Computed values

r2SCAN predicts that MoSeTe (P-6m2) has an electron effective mass m* of 0.68 m_e. LDA gives Ta2NbC3 (P-6m2) (on the lattice of Ta2NbN3) an electronic density of states near the Fermi level (within about 0.2 eV) of 0.732 states/eV per atom.